{"compound": "zinc blende GaP", "system": "Ir on the Ga site (IrGa)", "method": "DFT-HSE06", "distance from the Ir atom to its nearest neighbour, P (charge -2) [Å]": 2.27, "displacement of the Ir atom from the lattice site (charge -2) [Å]": 0.18}